r2SCAN gives CrNiAs2 in P-3m1 a largest atomic moment of 2.99 μB, a magnetisation of 0.00 T, a size of the spin polarisation at Fermi level of 0.00 % and a lead of parallel spins over the best other order of -9 meV per magnetic atom.
r2SCAN gives Cs2K5GaAs2 in C2/m (wavelength: 555, thickness: 200) a contrast of the reflectance between polarisations at 555 nm of 9 points.
r2SCAN gives the (101) CuAlAs2 surface in P-421m a surface energy of 0.56 J/m2.
r2SCAN predicts that Ac3RhO7 in Cmcm has an energy of formation of -2.76 eV/atom.
Boltzmann equation in PET-MAD, on a structure that the potential relaxed and DFT didn't predicts that Be7Al2SiB2O15 in R3m (temperature: 300, grain: 20) has a mean lattice thermal conductivity in grains of 20 nm at 300 K by the Boltzmann equation in a learned potential of 6.33 W/(m K).
r2SCAN gives UTe7O24 in R-3 a volume of 12.0 Å³/atom.
r2SCAN+D3 predicts that PtRhTe3 in P63mc has a shear modulus of 36 GPa and a Young's modulus of 93 GPa.
r2SCAN predicts that the (110) NaTa3N5 surface in Cmcm has a surface energy of 1.18 J/m2.
r2SCANh gives TiGeO3 in R-3 a net moment of 0.00 μB/atom.
HSE06 with spin-orbit coupling predicts that Bi2Sb2C3H6Te5Cl2 in P1 has a spin splitting at the conduction edge in HSE06 of 17 meV, a linear coefficient of the conduction edge's spin splitting in HSE06 of 0.84 eV Å, a share of Rashba's pattern in the conduction edge's spins in HSE06 of 97 %, a share of the conduction edge's spins on one axis in HSE06 of 53 %, an overall share of the conduction edge's spins on one axis in HSE06 of 53 % and a valley splitting of the valence edge in HSE06 of 0.000 meV.
perturbation theory (r2SCAN) predicts that GaSbTe in Pnma (temperature: 600, bands: hse06, carriers: electrons, doping: 19) has an electronic permittivity, as AMSET was given it of 12.1.
r2SCAN+rVV10 gives the (001) Ge2SeS surface in Pmc21 a surface energy of 0.26 J/m2.
r2SCAN gives the (120) surface of LaSiAsP2 in Pna21 a surface energy of 0.69 J/m2.
r2SCAN+rVV10 predicts that Sr3Bi2Br2 in P4/nmm has an energy of formation of -1.48 eV/atom.
r2SCAN gives ZnBe2O3 in Imm2 a volume of 8.2 Å³/atom.
r2SCAN predicts that Bi2Rh2O7 pyrochlore has an energy of formation of -1.13 eV/atom.
r2SCAN gives CuAu3Ga2Al2Te8 in P2 an energy of formation of -0.33 eV/atom.
HSE06, with r2SCAN's spin-orbit correction gives chalcopyrite MgGeSb2 (wavelength: 850, thickness: 1000, diameter: 20, bias: 1, gap: HSE06, bands: hse06) a calculated band gap in the photodiode of 0.77 eV.
r2SCAN gives Cs2PbSi in I-4c2 a calculated least direct gap of 1.12 eV.
r2SCAN predicts that LaV2B6 in Immm has a net moment of 0.00 μB/atom.
Boltzmann equation in PET-MAD, on a structure that the potential relaxed and DFT didn't gives Ba4ZrSbN3 in P21/c (temperature: 300) a mean lattice thermal conductivity at 300 K by the Boltzmann equation in a learned potential of 0.74 W/(m K), a lattice thermal conductivity in its best direction at 300 K by the Boltzmann equation in a learned potential of 0.92 W/(m K), a lattice thermal conductivity in its worst direction at 300 K by the Boltzmann equation in a learned potential of 0.60 W/(m K), a ratio of the best direction's lattice thermal conductivity to the worst's at 300 K by the Boltzmann equation in a learned potential of 1.53, a mean lattice thermal conductivity with one isotope of each element at 300 K by the Boltzmann equation in a learned potential of 0.74 W/(m K) and a mean width of the phonons, as a share of their frequency, at 300 K by the Boltzmann equation in a learned potential of 4.68 %.
strained cells' stresses (r2SCAN+rVV10) gives CuSbTe2 in C2/m a longitudinal modulus, as AMSET was given it of 61 GPa.
strained cells' levels (r2SCAN, without spin-orbit coupling) predicts that BaAc2ZnTe5 in I4/mcm (temperature: 900, bands: hse06, carriers: electrons, doping: 19) has an electrons' deformation potential of 2.1 eV.
r2SCAN gives Ca3YO4 in R-3m a bulk modulus of 128 GPa.